Computed values

4H-SiC, scandium replacing silicon, 4H phase, silicon k position, q = -1, orientation-averaged, no scattering by free electrons or holes by PBEsol (partly with r2SCAN force constants) + T-matrix and Boltzmann transport (remark: the same calculation in r2SCAN missed its lab check on dopants that give free carriers; the defect's scattering is probably a little low; from a small supercell, whose images affect the defect strongly) -> defect density threshold for 10% suppression of κ$_{ph}$ at T = 300 K 3.5e+18 cm⁻³, defect density threshold for 50% suppression of κ$_{ph}$ at T = 300 K 8.2e+19 cm⁻³